When a pair made of indium incorporated on the gallium sublattice and the gallium vacancy (In_Ga–V_Ga) in β-Ga2O3 (charge -2, spin 1/2, on the Ga site with 4 O at a mean 1.84 Å and the Ga site with 6 O at a mean 2.00 Å, about Cs symmetry, nucleus: Ga with 4 O at 1.83 to 1.87 Å, 4.29 Å from the atom with the most spin) is calculated with r²SCAN on HSE06 geometries, the quadrupole coupling eQVzz/h of ⁶⁹Ga is 13.9 MHz and the net spin on the atom (in its Voronoi cell) is 0.000 electrons.
We ran DD-PBE0 on HSE06 geometries on Li on Ga's site next to interstitial Li in wurtzite GaN in P63mc (charge +1, spin 1, about Cs symmetry, nucleus: Ga with 4 N at 1.93 to 1.94 Å, 1.94 Å from the atom with the most spin) and found that its quadrupole coupling eQVzz/h of ⁶⁹Ga is 13.4 MHz and its net spin on the atom (in its Voronoi cell) is -0.006 electrons.
We ran r²SCAN on HSE06 geometries on a pair made of gallium incorporated on the magnesium sublattice and the magnesium vacancy (Ga_Mg–V_Mg) in MgO (charge +1, spin 1, about C2v symmetry, nucleus: Ga with 6 O at 1.97 to 2.10 Å, part of the defect, 3.57 Å from the atom with the most spin) and found that its quadrupole coupling eQVzz/h of ⁶⁹Ga is -6.83 MHz and its net spin on the atom (in its Voronoi cell) is -0.001 electrons.